Relaxed structures from a DFT study of these cases:
- a Ga vacancy with added 2 H near the interface of amorphous Al2O3 on amorphous InGaZnO4
- a Ga vacancy near the interface of amorphous Al2O3 on amorphous InGaZnO4

They can include metastable forms and reference structures, such as a clean host or a free molecule. Learned potentials proposed many of the starting structures, and made any amorphous part.

A periodic cell (Al52Ga19H2In20O158Zn20, charge +1), relaxed in r2SCAN:
271
Lattice="11 0 0 0 11 0 0 0 25.6374" pbc="T T T"
O 7.584 9.476 0.224
Ga 8.299 3.746 0.307
O 0.289 9.912 0.256
In 2.577 3.938 0.492
Zn 6.944 0.243 0.694
Zn 3.556 0.521 0.674
O 5.713 7.18 0.683
Ga 5.692 5.289 1.096
O 8.96 5.326 1.094
In 3.572 7.496 1.102
O 1.385 7.707 1.145
In 9.413 9.08 1.075
O 5.858 3.216 1.19
In 10.943 6.138 1.168
O 3.838 5.37 1.324
O 3.078 2.191 1.633
O 9.076 2.68 1.63
Zn 10.985 2.888 1.647
O 3.342 9.789 1.587
O 0.395 0.967 1.752
Zn 1.463 9.619 1.875
O 0.909 4.477 2.196
O 5.821 0.282 2.356
O 8.784 10.594 2.482
Ga 5.794 2.109 2.597
O 9.622 7.528 2.564
O 6.371 5.535 2.902
Zn 8.422 5.802 2.951
Ga 10.362 0.29 3.102
O 4.25 7.673 3.129
Ga 2.817 2.008 3.426
Zn 8.822 2.859 3.528
O 0.384 9.713 3.528
In 4.258 9.857 3.491
O 1.032 6.727 3.765
O 7.134 2.071 3.881
O 4.569 2.667 3.904
Zn 4.949 4.672 3.992
Ga 1.315 4.876 3.985
Ga 10.695 7.976 4.021
O 2.871 0.329 4.105
In 7.351 10.894 4.16
O 9.289 4.548 4.267
In 5.981 7.299 4.348
O 1.619 2.994 4.369
Zn 2.847 7.128 4.362
O 6.007 9.358 4.45
O 10.077 1.453 4.503
O 3.174 5.179 4.588
O 7.86 6.887 5.096
Zn 1.602 10.203 5.066
O 2.959 8.848 5.206
Ga 5.643 2.365 5.539
O 8.723 10.028 5.512
O 6.102 4.194 5.593
Zn 0.077 2.919 5.652
O 10.582 8.093 5.827
O 0.792 4.867 5.903
O 6.465 0.806 5.967
In 8.242 4.973 5.989
O 4.986 6.83 6.187
In 2.734 3.977 6.363
In 9.714 0.526 6.502
O 4.065 2.258 6.611
In 8.585 8.232 6.687
O 0.762 10.718 6.744
Zn 0.239 6.493 6.754
O 9.644 2.625 7.025
In 3.817 8.293 7.054
Zn 2.672 0.863 7.249
O 1.421 2.468 7.18
Zn 5.579 5.365 7.377
O 9.361 6.253 7.429
O 4.033 10.353 7.544
O 1.682 7.637 7.646
In 6.212 10.78 7.744
O 7.361 4.427 7.826
O 6.939 8.778 7.92
Ga 0.723 9.241 7.881
O 3.928 4.476 8
O 8.34 0.399 8.134
In 8.017 2.526 8.526
Ga 4.327 2.702 8.568
O 10.001 9.004 8.588
O 5.999 1.87 8.66
In 0.168 3.013 8.776
Zn 8.48 5.49 9.053
O 3.233 1.209 9.21
O 5.844 6.114 9.248
O 4.053 8.252 9.19
O 1.771 9.728 9.381
O 10.842 1.111 9.569
Zn 2.183 7.594 9.64
Ga 3.737 10.134 9.574
O 9.38 3.784 9.665
In 6.18 8.132 9.825
O 5.637 10.37 9.912
O 1.602 3.897 9.992
In 9.258 10.883 9.959
Ga 9.915 7.889 10.124
Zn 1.54 0.498 10.151
O 0.425 6.911 10.349
O 8.282 7.011 10.261
O 4.49 3.44 10.384
Ga 4.726 5.295 10.419
Zn 6.032 1.297 10.556
O 7.998 1.482 10.589
O 3.058 6.236 10.825
Ga 2.832 3.029 11.15
O 9.722 9.361 11.282
In 1.021 5.262 11.532
O 3.348 9.841 11.589
O 2.082 1.476 11.673
In 9.165 2.762 11.734
H 3.263 6.698 11.679
O 5.599 5.731 12.01
Zn 7.584 6.265 12.018
O 5.953 8.43 12.001
O 5.217 1.208 12.252
O 10.924 3.613 12.299
Zn 5.139 10.258 12.288
O 8.227 4.525 12.42
O 2.837 4.261 12.548
H 4.362 7.748 12.716
O 10.103 1.025 12.777
Ga 0.917 1.285 13.04
Ga 9.87 8.969 13.087
Ga 2.413 9.255 13.101
O 3.528 7.521 13.191
O 8.41 7.727 13.25
Zn 4.441 4.881 13.343
O 0.67 8.327 13.281
O 0.496 5.653 13.547
Ga 5.971 1.999 13.666
Ga 6.773 8.446 13.719
O 7.822 2.179 13.764
O 1.564 10.778 13.857
O 5.923 3.823 13.979
O 6.353 10.213 14.036
Al 0.083 4.027 14.1
Al 7.802 4.05 14.065
O 1.037 2.543 14.318
Al 0.691 7.046 14.519
O 9.565 9.92 14.614
In 9.34 1.04 14.798
O 9.46 3.811 14.862
O 3.205 9.265 14.939
O 7.512 5.592 15.01
O 4.206 5.733 15.207
Al 3.761 7.563 15.198
O 5.801 7.638 15.195
O 5.374 1.46 15.367
O 2.094 6.803 15.488
O 10.311 7.259 15.575
Al 2.032 10.447 15.569
Al 6.24 10.932 15.644
O 3.136 3.439 15.793
Al 5.878 5.739 15.797
O 0.731 4.317 15.993
Al 2.513 5.097 15.99
Al 8.744 6.495 15.969
Al 1.476 2.553 16.058
Al 9.916 8.977 16.099
O 7.873 0.322 16.225
O 2.301 1.013 16.266
O 0.576 9.664 16.323
Al 4.649 2.78 16.385
O 8.268 8.219 16.353
O 10.58 1.898 16.457
Al 9.823 3.577 16.668
O 5.787 4.133 16.72
O 5.596 9.754 16.77
Al 6.594 8.23 16.913
O 8.1 2.838 17.24
O 8.968 5.178 17.17
O 3.978 7.687 17.224
O 6.654 6.403 17.366
Al 7.307 4.372 17.6
O 2.811 10.183 17.651
Al 7.929 1.176 17.774
O 2.531 5.275 17.768
Al 4.26 9.314 17.826
O 4.344 1.972 17.907
O 1.591 2.614 18.016
Al 1.069 9.611 18.032
Al 2.691 1.072 18.106
Al 2.792 6.909 18.312
O 10.368 3.54 18.47
O 1.418 7.971 18.53
O 10.222 9.118 18.468
O 6.518 0.551 18.636
Al 10.937 1.806 18.608
Al 1.205 4.337 18.603
O 9.369 0.831 18.734
O 6.794 8.521 18.697
O 0.931 0.224 18.792
O 0.157 5.771 18.88
Al 7.239 6.805 19.139
Al 9.49 5.069 19.203
Al 10.736 7.467 19.235
O 7.507 4.77 19.316
O 8.985 6.862 19.325
Al 5.156 1.541 19.455
O 4.591 9.353 19.618
Al 9.513 10.306 19.617
Al 6.419 9.985 19.781
O 3.379 0.913 19.856
O 3.502 6.748 19.921
O 1.917 4.259 20.31
O 5.988 6.41 20.349
O 0.489 1.929 20.414
O 6.023 2.824 20.446
O 8.034 10.191 20.497
Al 1.014 0.21 20.691
Al 4.878 7.781 20.744
Al 6.184 4.643 20.786
O 2.12 9.776 20.837
O 5.597 0.372 20.865
O 9.797 4.719 20.931
Al 3.803 10.511 20.927
Al 2.983 5.489 21.039
O 0.153 7.498 20.972
O 10.495 10.349 21.04
O 6.229 8.803 21.45
Al 1.328 3.016 21.454
O 4.403 4.589 21.631
Al 6.617 1.675 21.819
Al 0.073 5.794 21.806
Al 1.706 8.2 21.772
O 3.639 8.222 22.014
O 1.841 6.291 22.126
Al 7.621 9.633 22.128
O 8.289 2.346 22.244
O 7.214 4.865 22.302
Al 8.894 4.197 22.384
O 1.021 0.482 22.506
O 2.716 2.466 22.483
O 0.464 3.986 22.627
O 3.894 10.943 22.748
Al 10.636 10.25 22.848
Al 4.163 3.383 22.916
O 7.005 0.11 23.006
O 9.088 9.083 22.975
O 5.633 2.415 23.126
O 9.806 5.963 23.074
Al 2.487 0.861 23.296
O 0.793 8.868 23.271
O 5.042 6.428 23.626
Al 6.599 5.753 23.72
Al 4.157 7.895 23.651
Al 5.368 10.822 23.745
Al 9.287 7.474 23.767
Al 8.72 1.72 23.868
O 10.022 0.532 24.172
O 9.33 3.55 24.198
O 7.594 7.164 24.205
Al 0.118 3.929 24.326
O 5.37 9.116 24.258
O 4.068 3.473 24.685
O 2.834 8.029 24.777
O 2.156 0.532 24.955
Al 5.724 2.645 25.027
Al 1.054 8.398 25.021
O 6.698 4.597 25.104
O 5.21 0.809 25.23
O 7.522 1.955 25.183
O 1 5.146 25.219
O 10.274 7.669 25.235
Al 6.564 8.213 25.218
O 0.589 2.574 25.353
Al 0.454 0.738 25.51

A periodic cell (Al52Ga19H2In20O158Zn20, charge +1), relaxed in r2SCAN:
271
Lattice="11 0 0 0 11 0 0 0 25.6374" pbc="T T T"
O 7.584 9.48 0.224
Ga 8.292 3.748 0.311
O 0.286 9.918 0.257
In 2.574 3.949 0.484
Zn 6.934 0.244 0.678
Zn 3.55 0.531 0.662
O 5.709 7.188 0.681
Ga 5.692 5.297 1.092
O 8.956 5.327 1.1
In 3.568 7.5 1.096
O 1.383 7.713 1.141
In 9.413 9.086 1.076
O 5.868 3.217 1.19
In 10.937 6.145 1.159
O 3.838 5.376 1.319
O 3.077 2.201 1.617
O 9.073 2.682 1.633
O 3.344 9.794 1.566
Zn 10.984 2.895 1.651
O 0.394 0.973 1.753
Zn 1.469 9.626 1.872
O 0.907 4.491 2.189
O 5.821 0.28 2.343
O 8.797 10.585 2.497
Ga 5.804 2.105 2.593
O 9.639 7.531 2.561
O 6.375 5.544 2.892
Zn 8.433 5.804 2.966
Ga 10.374 0.29 3.11
O 4.248 7.691 3.123
Ga 2.825 2.017 3.411
Zn 8.821 2.852 3.533
O 0.408 9.723 3.536
In 4.282 9.875 3.457
O 1.057 6.742 3.766
O 7.139 2.047 3.888
O 4.575 2.665 3.893
Zn 4.964 4.67 3.994
Ga 1.335 4.891 3.972
Ga 10.716 7.986 4.012
O 2.886 0.333 4.075
In 7.367 10.886 4.172
O 1.629 3.009 4.348
O 9.294 4.536 4.276
In 5.989 7.298 4.324
Zn 2.862 7.148 4.371
O 6.018 9.355 4.433
O 10.084 1.449 4.512
O 3.191 5.197 4.585
O 7.871 6.881 5.068
Zn 1.627 10.245 5.077
O 2.976 8.874 5.222
Ga 5.663 2.365 5.522
O 8.741 10.034 5.525
Zn 0.067 2.93 5.62
O 6.132 4.184 5.559
O 10.59 8.091 5.819
O 0.798 4.874 5.89
O 6.415 0.77 5.964
In 8.213 4.959 5.984
O 5.026 6.873 6.19
In 2.737 3.984 6.351
In 9.744 0.52 6.532
O 4.097 2.294 6.62
Zn 0.217 6.488 6.736
In 8.591 8.225 6.664
O 0.779 10.709 6.754
O 9.636 2.627 7.02
In 3.849 8.337 7.036
O 1.409 2.466 7.127
Zn 2.697 0.936 7.357
Zn 5.601 5.453 7.429
O 9.347 6.251 7.416
O 1.688 7.622 7.654
O 3.978 10.381 7.698
O 7.34 4.423 7.832
In 6.195 10.786 7.774
O 6.944 8.777 7.91
Ga 0.77 9.253 7.91
O 3.933 4.565 7.96
O 8.332 0.389 8.136
In 8.015 2.522 8.531
Ga 4.424 2.827 8.53
O 10.04 9.015 8.585
O 6.008 1.841 8.669
In 0.155 3.014 8.739
Zn 8.486 5.474 9.054
O 4.047 8.102 9.166
O 3.178 1.567 9.272
O 5.919 6.115 9.348
O 1.806 9.752 9.396
O 10.854 1.083 9.479
Zn 2.255 7.292 9.538
O 9.367 3.763 9.667
Ga 3.72 9.906 9.702
In 6.298 8.12 9.835
O 1.575 3.916 9.925
O 5.61 10.297 9.923
In 9.272 10.889 9.96
Zn 1.548 0.499 10.127
Ga 10.009 7.907 10.109
O 0.473 6.86 10.308
O 8.383 7.017 10.261
O 4.619 3.519 10.365
Ga 4.69 5.366 10.469
Zn 6.016 1.272 10.56
O 7.995 1.46 10.6
Ga 2.883 2.922 10.881
O 3.055 6.188 10.869
O 9.757 9.364 11.28
In 1.133 5.234 11.54
O 2.047 1.486 11.642
O 3.375 9.812 11.609
In 9.151 2.764 11.74
O 6.074 8.392 11.988
O 5.527 5.848 12.144
Zn 7.92 6.305 12.057
H 5.396 6.828 12.199
O 5.232 1.149 12.256
O 10.865 3.709 12.304
Zn 5.168 10.184 12.322
O 2.883 4.141 12.386
O 8.128 4.494 12.401
H 3.348 7.004 12.501
O 10.132 1.048 12.774
Ga 0.951 1.292 13.047
Ga 9.897 9.008 13.095
Ga 2.408 9.245 13.114
O 3.334 7.552 13.307
O 8.466 7.737 13.302
O 0.645 8.336 13.298
Zn 4.348 4.733 13.42
O 0.676 5.633 13.59
Ga 5.974 1.955 13.671
Ga 6.79 8.419 13.75
O 7.831 2.167 13.76
O 1.583 10.778 13.861
O 5.891 3.763 14
Al 7.753 4.035 14.066
Al 0.08 4.05 14.1
O 6.369 10.182 14.056
O 1.046 2.575 14.304
Al 0.735 7.059 14.541
O 9.56 9.939 14.623
In 9.341 1.048 14.799
O 9.448 3.857 14.849
O 7.484 5.587 15.004
O 3.224 9.276 14.974
O 4.168 5.731 15.201
Al 3.724 7.558 15.212
O 5.791 7.622 15.203
O 5.362 1.429 15.376
O 2.062 6.829 15.629
O 10.308 7.249 15.551
Al 2.039 10.444 15.58
Al 6.243 10.915 15.657
O 3.123 3.444 15.787
Al 5.849 5.742 15.798
Al 8.742 6.484 15.945
O 0.708 4.311 16.03
Al 2.486 5.098 16.027
Al 1.455 2.552 16.056
Al 9.912 8.966 16.09
O 7.872 0.324 16.229
O 2.284 1.017 16.266
O 8.261 8.207 16.341
O 0.572 9.655 16.32
O 10.567 1.909 16.439
Al 4.643 2.776 16.372
Al 9.822 3.594 16.661
O 5.766 4.139 16.725
O 5.6 9.742 16.784
Al 6.589 8.217 16.923
O 8.089 2.85 17.229
O 8.961 5.188 17.169
O 3.992 7.678 17.244
O 6.644 6.394 17.373
Al 7.293 4.386 17.593
O 2.803 10.185 17.653
Al 7.923 1.188 17.769
O 2.539 5.254 17.802
Al 4.252 9.312 17.825
O 4.332 1.974 17.901
O 1.577 2.609 18.021
Al 1.06 9.609 18.032
Al 2.683 1.075 18.104
Al 2.783 6.905 18.309
O 10.354 3.539 18.473
O 1.413 7.972 18.541
O 10.214 9.116 18.468
O 6.513 0.558 18.634
Al 10.926 1.809 18.616
Al 1.194 4.33 18.611
O 9.361 0.837 18.732
O 6.801 8.518 18.703
O 0.919 0.222 18.792
O 0.15 5.769 18.883
Al 7.236 6.802 19.144
Al 9.481 5.067 19.204
Al 10.73 7.467 19.236
O 7.502 4.771 19.315
O 8.982 6.861 19.336
Al 5.149 1.545 19.448
O 4.588 9.357 19.617
Al 9.506 10.309 19.613
Al 6.415 9.988 19.776
O 3.371 0.916 19.854
O 3.492 6.753 19.925
O 1.903 4.258 20.32
O 0.479 1.929 20.417
O 6.015 2.827 20.443
O 5.981 6.411 20.351
O 8.028 10.198 20.496
Al 1.008 0.209 20.687
Al 4.871 7.783 20.741
Al 6.178 4.644 20.784
O 2.117 9.779 20.837
O 5.591 0.376 20.863
O 9.791 4.719 20.933
Al 3.8 10.514 20.922
Al 2.977 5.489 21.036
O 0.149 7.496 20.974
O 10.489 10.346 21.037
O 6.223 8.805 21.45
Al 1.319 3.013 21.46
O 4.396 4.59 21.63
Al 6.612 1.677 21.813
Al 0.068 5.789 21.809
Al 1.706 8.204 21.772
O 3.635 8.225 22.014
O 1.834 6.293 22.126
Al 7.615 9.636 22.124
O 8.284 2.348 22.242
O 7.207 4.867 22.3
Al 8.886 4.196 22.384
O 1.014 0.485 22.503
O 2.711 2.467 22.485
O 0.455 3.985 22.63
O 3.888 10.945 22.745
Al 10.63 10.252 22.846
Al 4.159 3.384 22.913
O 7.002 0.114 23.003
O 9.082 9.087 22.972
O 5.629 2.418 23.123
O 9.801 5.965 23.075
Al 2.481 0.861 23.292
O 0.788 8.872 23.269
O 5.038 6.432 23.627
Al 4.155 7.9 23.649
Al 6.595 5.757 23.718
Al 5.364 10.826 23.738
Al 9.283 7.478 23.765
Al 8.714 1.722 23.865
O 10.017 0.535 24.171
O 9.321 3.553 24.199
O 7.59 7.167 24.204
Al 0.108 3.932 24.328
O 5.368 9.122 24.256
O 4.067 3.479 24.683
O 2.83 8.033 24.771
O 2.147 0.538 24.95
Al 5.722 2.65 25.024
Al 1.052 8.405 25.019
O 6.694 4.601 25.103
O 5.206 0.814 25.222
O 7.519 1.956 25.182
O 0.995 5.152 25.212
O 10.27 7.675 25.232
Al 6.562 8.219 25.216
O 0.58 2.579 25.355
Al 0.447 0.744 25.51

A periodic cell (Al52Ga19H2In20O158Zn20, charge +1), relaxed in r2SCAN:
271
Lattice="11 0 0 0 11 0 0 0 25.6374" pbc="T T T"
O 7.593 9.475 0.241
Ga 8.303 3.727 0.312
O 0.288 9.911 0.268
In 2.585 3.932 0.504
Zn 6.928 0.235 0.679
Zn 3.563 0.508 0.679
O 5.719 7.178 0.673
Ga 5.705 5.289 1.089
O 8.983 5.306 1.075
In 10.955 6.133 1.146
In 3.59 7.498 1.103
O 1.4 7.702 1.139
In 9.422 9.074 1.084
O 5.869 3.211 1.189
O 3.851 5.368 1.334
O 3.091 2.173 1.639
O 9.074 2.641 1.625
Zn 10.975 2.882 1.648
O 3.353 9.796 1.624
O 0.411 0.964 1.77
Zn 1.476 9.61 1.863
O 0.923 4.464 2.172
O 5.828 0.26 2.355
O 8.817 10.55 2.541
Ga 5.802 2.087 2.58
O 9.642 7.505 2.554
O 6.408 5.538 2.888
Zn 8.453 5.77 2.923
Ga 10.391 0.286 3.125
O 4.31 7.677 3.119
Ga 2.838 1.983 3.43
Zn 8.836 2.83 3.524
O 0.402 9.692 3.51
In 4.294 9.86 3.517
O 1.07 6.715 3.732
O 7.144 2.057 3.859
O 4.588 2.659 3.887
Zn 4.987 4.669 3.979
Ga 1.325 4.865 3.95
Ga 10.722 7.945 4.001
O 2.906 0.334 4.201
O 9.336 4.521 4.242
In 7.413 10.89 4.19
O 1.626 2.982 4.344
Zn 2.891 7.105 4.321
In 6.051 7.302 4.327
O 10.074 1.408 4.546
O 6.048 9.364 4.484
O 3.197 5.162 4.563
Zn 1.603 10.104 5.033
O 7.929 6.905 5.09
O 3.004 8.808 5.191
Ga 5.702 2.377 5.495
Zn 0.055 2.897 5.607
O 6.142 4.187 5.567
O 8.7 10.051 5.67
O 10.675 8.128 5.803
O 0.799 4.86 5.861
O 6.532 0.838 5.954
In 8.303 4.987 5.96
O 5.05 6.775 6.155
In 2.716 3.968 6.297
O 4.06 2.28 6.531
In 9.779 0.484 6.658
Zn 0.329 6.508 6.718
In 8.664 8.207 6.743
O 0.862 10.695 6.749
Zn 2.667 0.839 6.991
O 9.663 2.588 7.037
In 3.925 8.247 7.015
O 1.426 2.465 7.127
Zn 5.679 5.328 7.339
O 4.16 10.353 7.349
O 9.471 6.242 7.373
O 1.81 7.603 7.632
In 6.378 10.723 7.659
O 7.451 4.48 7.801
Ga 0.802 9.171 7.84
O 3.905 4.449 8.005
O 6.945 8.708 7.96
O 8.346 0.397 8.284
Ga 4.291 2.58 8.445
O 6.007 1.931 8.545
In 8.017 2.571 8.499
O 10.087 8.95 8.491
In 0.188 3.007 8.738
Zn 8.645 5.502 9.014
O 3.179 1.104 9.056
O 4.189 8.364 9.184
Ga 3.752 10.21 9.219
O 5.75 5.925 9.325
O 1.867 9.697 9.367
O 10.733 1.085 9.477
O 9.447 3.806 9.631
Zn 2.254 7.591 9.685
Ga 4.185 5.144 9.812
O 5.559 10.766 9.832
In 6.221 7.861 9.88
Zn 1.426 0.49 9.964
O 1.656 3.772 9.975
Ga 9.983 7.96 10.08
O 8.368 7.035 10.175
In 9.1 0.053 10.253
O 4.428 3.293 10.305
O 0.44 6.944 10.383
O 7.883 1.729 10.632
Zn 5.915 1.752 10.586
O 3.021 6.168 10.705
O 6.314 9.883 10.745
Ga 2.804 2.879 11.17
O 9.773 9.406 11.284
In 1.205 5.302 11.536
O 2.076 1.253 11.62
In 9.179 2.964 11.689
O 3.418 9.984 11.905
H 3.039 10.905 11.888
Zn 7.867 6.435 12.024
O 6.134 7.492 12.129
O 5.172 1.329 12.3
O 10.971 3.667 12.256
O 8.116 4.623 12.394
Zn 5.293 10.388 12.425
O 2.768 4.066 12.538
O 10.039 1.041 12.653
H 4.08 7.325 12.679
Ga 0.856 1.228 13.011
Ga 9.911 9.037 13.111
O 8.522 7.806 13.35
Ga 2.4 9.169 13.307
O 3.437 7.528 13.379
O 0.661 8.326 13.361
O 0.614 5.64 13.581
Ga 5.957 2.117 13.706
Ga 6.73 8.23 13.738
O 7.798 2.265 13.784
Zn 4.014 4.458 13.803
O 5.857 3.938 13.946
O 1.545 10.774 13.911
Al 0.098 4.024 14.047
Al 7.775 4.135 14.049
O 6.333 10.049 14.021
O 0.948 2.477 14.309
Al 0.679 7.022 14.579
O 9.607 10.014 14.626
In 9.316 1.111 14.773
O 9.464 3.867 14.831
O 7.499 5.64 15.024
O 3.167 9.266 15.086
O 4.145 5.731 15.332
Al 3.728 7.552 15.306
O 5.765 7.598 15.276
O 5.353 1.438 15.355
O 2.04 6.82 15.627
O 10.29 7.274 15.612
Al 6.22 10.889 15.607
O 3.144 3.452 15.715
Al 1.991 10.467 15.65
Al 5.857 5.725 15.817
O 0.731 4.294 16.004
Al 8.726 6.52 16.013
Al 1.408 2.531 16.051
Al 2.447 5.104 16.083
Al 9.891 9.008 16.084
O 7.834 0.335 16.185
O 2.301 1.042 16.291
Al 4.632 2.753 16.41
O 8.244 8.253 16.367
O 0.534 9.687 16.383
O 10.55 1.911 16.453
Al 9.809 3.594 16.662
O 5.78 4.107 16.722
O 5.574 9.752 16.776
Al 6.569 8.222 16.944
O 8.089 2.835 17.227
O 8.956 5.176 17.176
O 3.972 7.685 17.287
O 6.659 6.382 17.391
Al 7.297 4.367 17.616
O 2.778 10.198 17.685
Al 7.903 1.168 17.753
O 2.529 5.246 17.84
Al 4.233 9.329 17.844
O 4.314 1.98 17.933
O 1.566 2.621 18.026
Al 2.658 1.082 18.144
Al 1.035 9.605 18.091
Al 2.774 6.9 18.358
O 10.342 3.538 18.481
O 10.219 9.117 18.544
O 6.497 0.551 18.637
Al 10.903 1.812 18.632
O 1.41 7.967 18.571
O 9.341 0.825 18.725
Al 1.178 4.327 18.659
O 6.773 8.514 18.718
O 0.907 0.24 18.816
O 0.142 5.768 18.891
Al 9.479 5.067 19.223
Al 7.23 6.798 19.161
O 7.5 4.753 19.333
O 8.968 6.854 19.34
Al 10.721 7.46 19.28
Al 5.142 1.536 19.476
O 4.574 9.357 19.633
Al 9.494 10.319 19.645
Al 6.401 9.985 19.797
O 3.363 0.914 19.883
O 3.493 6.743 19.96
O 1.907 4.255 20.35
O 0.469 1.942 20.431
O 5.979 6.401 20.365
O 6.014 2.818 20.458
O 8.013 10.197 20.511
Al 0.993 0.223 20.714
Al 6.18 4.635 20.801
Al 4.87 7.776 20.76
O 2.088 9.779 20.845
O 5.588 0.368 20.879
O 9.798 4.719 20.947
Al 3.779 10.495 20.945
O 0.134 7.496 21.008
Al 2.976 5.485 21.08
O 10.465 10.387 21.073
Al 1.317 3.01 21.484
O 6.223 8.797 21.462
O 4.403 4.58 21.648
Al 6.619 1.67 21.824
Al 0.076 5.8 21.825
Al 1.687 8.191 21.782
O 3.632 8.252 22.02
Al 7.616 9.628 22.139
O 1.845 6.291 22.168
O 8.288 2.343 22.251
O 7.214 4.859 22.312
Al 8.9 4.198 22.398
O 1.014 0.496 22.526
O 2.711 2.465 22.506
O 0.451 3.979 22.645
O 3.885 10.942 22.76
Al 4.162 3.375 22.927
Al 10.628 10.255 22.869
O 7.007 0.109 23.014
O 9.082 9.082 22.989
O 5.629 2.404 23.134
O 9.803 5.949 23.096
Al 2.483 0.861 23.314
O 0.793 8.88 23.285
O 5.045 6.443 23.612
Al 6.598 5.757 23.722
Al 4.16 7.911 23.651
Al 5.367 10.829 23.744
Al 9.291 7.47 23.772
Al 8.719 1.715 23.872
O 10.019 0.528 24.193
O 9.331 3.536 24.211
O 7.597 7.165 24.209
Al 0.117 3.923 24.34
O 5.38 9.126 24.263
O 4.073 3.472 24.696
O 2.848 8.052 24.786
O 2.155 0.52 24.971
Al 5.727 2.645 25.029
Al 1.062 8.402 25.023
O 6.698 4.597 25.105
O 5.208 0.807 25.234
O 7.516 1.947 25.183
O 1.018 5.14 25.213
O 10.281 7.67 25.237
Al 6.572 8.218 25.218
O 0.596 2.568 25.363
Al 0.455 0.736 25.524
